Simulation summary

| compound | system | method | remark | E_ads (negative if bound) [eV] | coverage-induced change in adsorption energy from the clean surface (positive if weaker) [eV] |
|---|---|---|---|---|---|
| Si2H6 adsorbed on Si-terminated PtSi(011) (axes b < a < c) precovered with 15.8 Si per nm² | surface cell area 1.58 nm² | optB88-vdW//rev-vdW-DF2 | the same calculation in rev-vdW-DF2 missed its lab check on clean surfaces; the search may have missed a lower arrangement of the layer | -0.50 | -0.06 |